Calculated properties

Crystal & System & Theory & ¹¹⁵In nuclear quadrupole coupling constant [MHz] & Spin density integrated over the atom's Voronoi cell [electrons] \\
\hline
c-diindium trioxide & Fe$_{\mathrm{In}}$, charge +1, spin 2, on the In site with 6 O at a mean 2.19 Å, about C2 symmetry, nucleus: In with 6 O at 2.16 to 2.32 Å, 3.81 Å from the atom with the most spin, mean of 2 alike & DD-PBE0 on HSE06 geometries & 187 & 0.003 \\